Computed values

Task: estimate the DFT-HSE06 result for F_Te in Ag2 Cd1 Ge1 Se3 Te1 in #8.
Answer: donor level (+1/0) above Ev 0.69 eV and donor ionization energy (+1/0) 0.01 eV

Q: What does DD-RSH-CAM give for interstitial Au in monoclinic HfO2 in P21/c (remark: further charges may be stable)?
A: The triple donor level (+3/+2) above Ev is 2.63 eV, the triple donor level (+3/+2) below Ec is 4.23 eV, the double donor level (+2/+1) above Ev is 2.79 eV, the double donor level (+2/+1) below Ec is 4.08 eV, the transition level (+1/-1) above Ev is 4.62 eV and the transition level (+1/-1) below Ec is 2.25 eV.

Task: estimate the DFT-r2SCAN result for the Zr_Al–Si_Al complex in wurtzite aluminum nitride in #186.
Answer: double donor level (+2/+1) above Ev 3.38 eV and donor level (+1/0) above Ev 4.11 eV

Task: estimate the DFT-HSE06 result for Zn_Sc in scandium(III) selenide in #70 (Wyckoff position 16g (0.12, 0.12, 0.04)) (remark: further charges may be stable).
Answer: transition level (+1/-1) above Ev 0.07 eV and transition level (+1/-1) below Ec 1.38 eV

Task: estimate the DFT-HSE06 result for N on O's site in K3VO3S in P21/m (site 2e at 0.69 0.25 0.52).
Answer: acceptor ionization energy (0/-1) 1.76 eV and acceptor level (0/-1) below Ec 2.58 eV

Q: What does r²SCAN with HSE06 band edges give for N_Ga in ordered In0.25Ga0.75N in #156 (Wyckoff position 1b at (1/3, 2/3, 0.74)) (remark: further charges may be stable)?
A: The transition level (+2/0) above Ev is 0.99 eV and the transition level (+2/0) below Ec is 0.87 eV.

Task: estimate the DFT-r2SCAN result for Te on Si's site next to interstitial C in diamond cubic Si in Fd-3m (remark: the host may rearrange around Te_Si–C_i(+1)).
Answer: double donor level (+2/+1) above Ev 0.10 eV

Q: What does DFT-HSE06 give for F_S in 10H-zinc sulfide (Wyckoff position 2b at (1/3, 2/3, 0.18))?
A: The transition level (+1/-1) above Ev is 2.68 eV and the transition level (+1/-1) below Ec is 0.70 eV.

Q: What does DFT-HSE06 give for S_F in barium hexafluoroplumbate in #148 (remark: further charges may be stable)?
A: The triple donor level (+3/+2) above Ev is 2.81 eV, the triple donor level (+3/+2) below Ec is 2.55 eV, the double donor level (+2/+1) above Ev is 3.17 eV, the double donor level (+2/+1) below Ec is 2.19 eV, the donor level (+1/0) above Ev is 3.64 eV and the donor ionization energy (+1/0) is 1.73 eV.

Q: What does r²SCAN with HSE06 band edges give for Ba_Cs in Cs1 F1 O7 P2 Si1 in #4?
A: The transition level (+1/-1) above Ev is 5.15 eV, the transition level (+1/-1) below Ec is 2.12 eV, the transition level (-1/-3) above Ev is 5.91 eV and the transition level (-1/-3) below Ec is 1.36 eV.

Task: estimate the r²SCAN with HSE06 band edges result for interstitial Sc in YSc3Se6 in P21/m (remark: further charges may be stable).
Answer: triple donor level (+3/+2) above Ev 0.85 eV and triple donor level (+3/+2) below Ec 0.32 eV

Q: What does DFT-HSE06 give for Al_i in rhombohedral BiAlO3 in #161?
A: The transition level (+3/+1) above Ev is 3.49 eV, the transition level (+3/+1) below Ec is 0.65 eV, the donor level (+1/0) above Ev is 3.52 eV and the donor ionization energy (+1/0) is 0.61 eV.

Q: What does DFT-HSE06 give for V_Ca in tilasite (CaMg(AsO4)F) (remark: further charges may be stable)?
A: The transition level (+3/+1) above Ev is 0.82 eV, the transition level (+3/+1) below Ec is 5.50 eV, the transition level (+1/-2) above Ev is 1.49 eV and the transition level (+1/-2) below Ec is 4.82 eV.

Q: What does r²SCAN with HSE06 band edges give for F_S in Ag2 Ga1 S4 Y1 in #1 (site at 0.88 0.36 0.27, multiplicity 1, Wyckoff letter a)?
A: The transition level (+1/-1) above Ev is 1.29 eV and the transition level (+1/-1) below Ec is 0.47 eV.

Task: estimate the DFT-HSE06 result for Sb on Sn's site in tetragonal SrSnO3 in I4/mcm.
Answer: donor level (+1/0) above Ev 3.47 eV and donor ionization energy (+1/0) 0.01 eV

Task: estimate the DFT-HSE06 result for the C_Ga–Al_Ga complex in wurtzite gallium nitride in #186 (remark: at or just beyond a band edge in HSE06).
Answer: donor level (+1/0) above Ev 3.19 eV and donor ionization energy (+1/0) 0.01 eV